First-principles data

[LAK on r²SCAN geometries] a-In–Ga–Zn–O with cation ratio In:Ga:Zn = 4:2:3, Ga atom (with a share of the trapped electrons; neighbours O at 1.88, 1.93 and 1.94 Å; nearest metal Zn at 2.46 Å; 3.49 Å from the defect) at interstitial H (charge -1; as a hydroxyl; nearest metals In at 2.3 Å, In at 2.5 Å, Zn at 2.5 Å, In at 2.6 Å and In at 2.8 Å) (remark: such values missed their lab check; a learned potential made the glass; metals trap two of the electrons, and in HSE06 such forms are almost never as stable as charge +1): ⁷¹Ga quadrupole coupling constant (C_Q) = -29.6 MHz, quadrupole asymmetry parameter η = 0.24
[r²SCAN+rVV10] 1,2,4-triazole adsorbed on bare Co(0001), undissociated, 1.19 molecules/nm² (remark: this method missed its lab check): adsorption energy E_ads (negative = exothermic) = -1.18 eV